DFT results

CdI2-type SiS₂ | r2SCAN (remark: doubtful: it includes the strain energy of another functional's geometry) | energy relative to the Ibam structure: 133.6 meV/atom